Simulation summary

We ran r2SCAN+rVV10 on GeCl₄-adsorbed α-cristobalite SiO₂ (101) surface, 4.9 single silanol groups/nm² (molecular adsorption, coverage 0.61 nm⁻²) (remark: this method missed its lab check) and found that its electronic adsorption energy ΔE_ads, exothermic negative is -0.44 eV.
We ran RPBE on atomic F adsorbed on Cu(100), with half a layer of Cl in fourfold hollows (c(2×2)) (coverage of 0.99 nm⁻²) (remark: not checked against measurements) and found that its electronic adsorption energy ΔE_ads, exothermic negative is -2.73 eV and its adsorption energy using one-half the total energy of free F₂ as the zero is -1.75 eV.
We ran r2SCAN+rVV10 on AlMeCl2 adsorbed on β-Si3N4(0001) with 6.0 NH2 and 6.0 NH per nm² (molecular adsorption, coverage 0.67 nm⁻²) (remark: not checked against measurements; counts from the monomer, though the vapour can be largely dimers) and found that its electronic adsorption energy ΔE_ads, exothermic negative is -2.08 eV.
We ran rev-vdW-DF2 on CO₂* on Si-terminated IrSi(011) (setting with b < a < c) (remark: this method missed its lab check) and found that its adsorbate binding energy (negative = attractive) is -0.97 eV and its reaction energy to form it from the gases H₂O, CH₄ and H₂ is 1.01 eV.
When benzotriazole adsorbed on Mo(110), with half a layer of O in threefold hollows (2×1) (molecular adsorption, coverage 0.89 nm⁻²) is calculated with rev-vdW-DF2 (remark: not checked against measurements), the electronic adsorption energy ΔE_ads, exothermic negative is -1.99 eV.
We ran optB88-vdW//rev-vdW-DF2 on N2H4 adsorbed on Ir(111) precovered with 7.8 NH per nm² (1.03 nm² cell) (remark: the same calculation in rev-vdW-DF2 missed its lab check on clean surfaces; the layer rearranges into a higher form than its reference, and a lower one may exist) and found that its adsorbate binding energy (negative = attractive) is -0.75 eV and its coverage-induced change in adsorption energy from the clean surface (positive if weaker) is 0.90 eV.
When WCl₅-adsorbed hydroxylated m-HfO₂ (1̄11) surface, 2.3 bridging and 2.3 terminal OH groups/nm² (molecular adsorption, coverage 0.76 nm⁻²) is calculated with ωB97M-V//r2SCAN+rVV10 (remark: not checked against measurements; at best metastable, as a reacted form is lower in r2SCAN+rVV10; a bond of the surface opens), the electronic adsorption energy ΔE_ads, exothermic negative is -3.40 eV.
When RhCl(PF₃)₂ on Rh(111) with 5.1 preadsorbed H atoms per nm² (surface cell area 1.57 nm²) is calculated with RPBE//rev-vdW-DF2 (remark: the same calculation in rev-vdW-DF2 missed its lab check on clean surfaces; it may split as it lands), the adsorbate binding energy (negative = attractive) is -1.34 eV and the coverage-induced change in adsorption energy from the clean surface (positive if weaker) is 0.14 eV.
When HCl on Si(100)-(2×1) with each dimer atom capped by a single F (molecular adsorption, coverage 0.85 nm⁻²) is calculated with rev-vdW-DF2//r2SCAN+rVV10 (remark: not checked against measurements), the electronic adsorption energy ΔE_ads, exothermic negative is -0.19 eV.
We ran RPBE//rev-vdW-DF2 on CH₃NCHC(CH₂)OH on Ni-terminated δ-Ni₂Si(100), axes b < a < c (remark: the same calculation in rev-vdW-DF2 missed its lab check) and found that its adsorbate binding energy (negative = attractive) is -0.78 eV and its formation energy (gas-phase reference states: CH₄, H₂O, NH₃, H₂) is 5.69 eV.
We ran RPBE//rev-vdW-DF2 on HCl(ads) on Ru(0001) (remark: the same calculation in rev-vdW-DF2 missed its lab check; some starts fell apart, so it may be short-lived) and found that its adsorbate binding energy (negative = attractive) is 0.12 eV.
When atomic fluorine on bare m-ZrO₂(001) (coverage of 0.93 nm⁻²) is calculated with ωB97M-V//r2SCAN+rVV10 (remark: not checked against measurements; the surface is metastable, as it has a lower form; a bond of the surface opens), the electronic adsorption energy ΔE_ads, exothermic negative is -3.62 eV and the adsorption energy using one-half the total energy of free F₂ as the zero is -2.80 eV.